an interstitial Ge atom close to the interface of HfO$_2$/SiO$_2$ with Si$_{0.75}$Ge$_{0.25}$(001) pseudomorphically strained to Si (7.0 Å into the Si0.75Ge0.25 from interface 4, the lower (001) face of Si0.75Ge0.25 against SiO2, bonded to 2 Ge + 4 Si at charge +2, bonded to 3 Si at charge -2) was studied in HISS (remark: one site in one model; shallow levels aren't counted), where its equilibrium trap charge state with the Fermi level at E$_v$ of Si$_{0.75}$Ge$_{0.25}$ equals 2 e and its q(E$_F$ = E$_{CBM}$), Si$_{0.75}$Ge$_{0.25}$ equals -1 e.